DFT results

Task: estimate the DFT-r2SCAN result for Ga-doped Cu Σ5 (310)[001] symmetric tilt grain boundary (fcc) (substituting for Cu 1.6 Å from the boundary plane, one solute atom per 0.81 nm²) (remark: this method missed its lab check).
Answer: segregation energy from substitutional solution in bulk copper (negative when the solute is bound) -0.08 eV

Task: estimate the DFT-r2SCAN result for bismuth at the coincidence-lattice interface of copper (111) with the tantalum-terminated (0001) face of WC-type TaN (substituting for Cu 1.1 Å from the interface plane, one solute atom per 0.66 nm², matched at 4:3 surface cells, rotated by 30°, TaN strained by -0.6% and -0.6%) (remark: not checked against measurements; an idealized interface, with no sites tried inside the TaN).
Answer: segregation energy from substitutional solution in bulk copper (negative when the solute is bound) 0.02 eV

Q: What does DFT-PBEsol give for Ag at the Cu(111)/TiN(111) coincidence interface with Ti-terminated TiN (one solute atom per 0.66 nm², matched at 4:3 surface cells, rotated by 30°, TiN strained by -2.4% and -2.4%) (remark: not checked against measurements; an idealized interface, with no sites tried inside the TiN)?
A: The ΔE_seg for the most stable segregation site, bulk Cu substitutional reference (negative = attractive) is -0.04 eV.

Task: estimate the DFT-r2SCAN result for interfacial Mn at coincident Cu(111)/w-AlN(000-1) (N-terminated) (substituting on the most compressed Cu site, one solute atom per 0.72 nm², matched at 13:9 surface cells, rotated by 13.9°, AlN strained by -2.2% and -2.2%) (remark: not checked against measurements; an idealized interface, with no sites tried inside the AlN).
Answer: segregation energy from substitutional solution in bulk copper (negative when the solute is bound) -0.13 eV

Task: estimate the RPBE result for Cl at the Cu(111)/β-Si3N4(0001) coincidence interface (one solute atom per 0.50 nm², matched at 9:1 surface cells, rotated by 0°, Si3N4 strained by -0.3% and -0.3%) (remark: not checked against measurements; an idealized interface, with no sites tried inside the Si3N4).
Answer: ΔE_seg for the most stable segregation site, bulk Cu substitutional reference (negative = attractive) -1.67 eV